Compound	Symmetry	Case	Theory	Remark	Result
CHNH adsorbed on Si/Ti-terminated Ti5Si3(0001)	-	-	rev-vdW-DF2	this method missed its lab check; the program warned about an electronic state	E_form (ref. CH4(g), NH3(g), H2(g)) -0.62 eV
the reaction Rh(CH2CHCH2)3* → Rh(CH2CHCH2)2* + CH2CHCH2* on Rh(111) precovered with 3.8 NH per nm²	-	1.57 nm² cell	rev-vdW-DF2	this method missed its lab check on clean surfaces' barriers; the clean surface was searched harder than the layer; only an estimate, as no saddle converged; it binds differently on the clean surface; the clean surface's value is doubtful	E_TS(covered) − E_TS(clean), both relative to the gas phase 0.30 eV
InGaZnO4 (amorphous, quench rate = 270 K/ps)	-	O atom (bonded to 1 In and 2 Ga; 3.64 Å from the defect) at an O vacancy holding two H (charge +2; as one H on metal and a hydroxyl; the missing O was bonded to 3 Zn; nearest metals Zn at 1.8 Å, Zn at 2.2 Å, Zn at 2.5 Å, Zn at 3.2 Å and In at 3.7 Å)	r2SCAN	not checked against measurements; a learned potential made the glass; without the cell's charged background, about 0.2 eV higher per unit of positive charge; with the core hole its sign may differ	initial-state O 1s core-level binding energy shift relative to the O average in the defect-free film -0.20 eV; ΔE_B(O 1s, initial state) with respect to the same site in the defect-free cell 0.13 eV
an isolated pair of neutral Xe atoms	-	lowest electronic state found, relative to the separate atoms	scalar-relativistic PBE0	the same calculation in r2SCAN missed its lab check on noble gases' repulsion below 80 eV	interaction energy at a separation of 3.75 Å 0.076 eV; interaction energy at a separation of 4 Å 0.026 eV
amorphous GaZnO_x (Ga/Zn = 2/1)	-	Ga atom (bonded to 4 O; 3.69 Å from the defect) at an O vacancy holding one H (charge +1; as H on metal; the missing O was bonded to 3 Ga; nearest metals Ga at 1.8 Å, Ga at 2.0 Å, Ga at 2.3 Å, Zn at 3.2 Å and Ga at 3.3 Å)	HSE06 on r2SCAN geometries	such values missed their lab check; a learned potential made the glass; the sign means little, as η is near 1	⁷¹Ga quadrupolar coupling constant C_Q -11.1 MHz
(Ca, Zr)-codoped w-AlN with Ca on 16.7% and Zr on 16.7% of cation sites	-	unstressed, disorder represented by a single Al32Ca8Zr8N48 quasirandom cell	r2SCAN	not checked against measurements	lattice constant a 3.310 Å; unit-cell dimension along the c axis 5.161 Å
Br_Mo defect 2.4 Å beneath the Si-terminated (110) surface of Mo3Si	-	-	RPBE on rescaled rev-vdW-DF2 geometries	the same calculation in rev-vdW-DF2 missed its lab check on pure metals; metastable, as a structure with a displaced host atom lies over 1 eV lower	substitution energy ΔE_sub (Br source: HBr gas minus 0.5 H2, Mo sink: solid Mo) 5.33 eV; impurity segregation energy, E(this site) − E(same site type 4.1 Å deep) 0.12 eV
CuAu-type In0.5Ga0.5As	-	vacant Ga site, spin magnetic moments of 1 and 0 μB in charge states -2 and -3, respectively	r2SCAN	one charge would lose its carrier to a band; this method missed its lab check	trap level E_t − E_v (2-/3-) 0.41 eV; trap depth E_c − E_t (2-/3-) -0.11 eV
monoclinic ZrO2	P21/c	N-H pair (N_O–H_i), charge +1, spin 1/2, on the O site with 3 Zr at a mean 2.09 Å, about C1 symmetry, nucleus: H with 1 N at 1.03 Å and 2 Zr at 2.38 to 2.45 Å, part of the defect, 1.03 Å from the atom with the most spin	DD-PBE0 on HSE06 geometries	this charge is never the stable one	¹H isotropic hyperfine coupling constant -42.4 MHz; axial component b of the ¹H hyperfine tensor (with A∥ = a + 2b) 25.8 MHz; atomic spin population (Voronoi partitioning) 0.044 electrons
the gas-phase reaction IrCp(vtms)(CO) → IrCp(vtms) + CO	-	vtms: vinyltrimethylsilane	r2SCAN-D4//PBE0-D3(BJ)	not checked against measurements	bond dissociation enthalpy at 298 K 245.5 kJ/mol
B-Nb2O5	C2/c	Ru on Nb's site	G₀W₀@r2SCAN + r2SCAN relaxation energies	less sure for a partly filled d or f shell; a charge may not be stable; the host's gap is unsure; not converged with the cell's size; not checked against measurements	trap level E_t − E_v (3+/2+) 0.73 eV
gas-phase dissociative electron attachment e⁻ + ScCl2(OEt) → ScCl(OEt)⁻ + Cl	-	-	ωB97M-V//ωB97X-D3(BJ)	not checked against measurements	thermochemical threshold at 0 K 4.23 eV